| compound | case | theory | remark | result |
|---|---|---|---|---|
| aqueous [SbCl2(OH)3]²⁻ ion | roughly square pyramidal, singlet | B3LYP-D4/C-PCM with no outer waters | - | highest normal-mode frequency (harmonic) 3734 cm^-1 |
| the gas-phase ion-pair formation e⁻ + Mg(OMe)2 → Mg(OMe)⁺ + OCH3⁻ + e⁻ | - | B2GP-PLYP-D3(BJ)//ωB97X-D3(BJ) | not checked against measurements | thermochemical reaction threshold ΔE(0 K) 9.93 eV |
| selenium–niobium neutral-atom pair in isolation | lowest electronic state found, classical scattering by the repulsive part of the potential, by centre-of-mass energy | scalar-relativistic MP2 | not checked against measurements; less sure, as one determinant describes the pair poorly | σ_MT(E = 100 eV) 4.60 Å²; σ_MT(E = 300 eV) 2.86 Å²; σ_MT(E = 1000 eV) 1.51 Å²; σ_MT(E = 3000 eV) 0.810 Å² |
| monoclinic hafnium oxide | Nb-for-Hf substitution (NbHf), charge +1, atom: Hf with 7 O at 2.04 to 2.22 Å, 3.9 Å from the defect | PBEsol ΔSCF on r²SCAN geometries | such values missed their lab check, which had only other elements; the frozen core may make Hf's shifts 10 to 20% too large | ΔBE(Hf 4f) vs. defect-free bulk 0.28 eV |
| sphalerite-type GaN with Sb occupying 25% of the cation sublattice | stress-free, one quasi-random Ga36Sb12N48 cell | r2SCAN | not checked against measurements | unit-cell parameter a 4.670 angstrom |
| gaseous Ta(NtBu)(NH2)3⁻ | doublet, anion of: triamido(tert-butylimido)tantalum | ωB97X-D3(BJ) | the ion is at best metastable | smallest tantalum–nitrogen internuclear separation (central atom to ligand) 1.824 angstrom; longest Ta(center)–N(ligand) distance 2.077 angstrom; smallest angle between two Ta–N bonds at the same Ta atom 82 deg; largest N–Ta–N bond angle 117 deg |
| alpha-gallium nitride | F–F complex (F_N–F_i), charge +1 | r2SCAN | such values missed their lab check, which had only other elements | initial-state Ga 2p core-level binding energy shift relative to the pristine crystal for an atom 2.1 Å from the defect center 0.82 eV; Ga 2p binding energy shift from the defect-free crystal in the initial-state approximation, for one atom 2.3 Å from the defect centre (lower value of 2 site types at this distance) 0.82 eV; Ga 2p BE shift vs. defect-free bulk in the initial-state approximation (single atom 2.3 Å from the defect centre, higher-valued of 2 environments at this distance) 0.90 eV; initial-state Ga 2p core-level binding energy shift relative to the pristine crystal for an atom 2.5 Å from the defect center 0.78 eV; initial-state Ga 2p core-level binding energy shift relative to the pristine crystal for an atom 3.2 Å from the defect center 0.48 eV; initial-state Ga 2p core-level binding energy shift relative to the pristine crystal for an atom 3.7 Å from the defect center 0.33 eV |
| one added water molecule (whole or as two hydroxyls) in amorphous InGaZnO4 (cooled at 3 K/ps) | at a site beside a void where it rests at charge 0 as two hydroxyls, with O bonded to Ga at 1.90 Å, In at 2.29 Å, and O bonded to Ga at 1.99 Å, Ga at 2.05 Å, Zn at 2.21 Å | DD-PBE0 | a learned potential made the glass; not checked against measurements, and a related check on crystals missed; one site in one model | energy of the hydroxyl pair with respect to the undissociated molecule -0.41 eV |